DFT results

Calculations on substitutional iron in Si-I (charge -1, spin 5/2, about Td symmetry, nucleus: Si with 4 Si at 2.35 to 2.36 Å, 5.94 Å from the atom with the most spin, mean of 12 alike) with PBEsol on HSE06 geometries (remark: not a gapped ground state in this method; the isotropic part lacks core polarization) yield a Fermi-contact hyperfine coupling a for silicon-29 of -4.12 MHz and a ²⁹Si anisotropic hyperfine parameter b (with A∥ = a + 2b) of -0.62 MHz.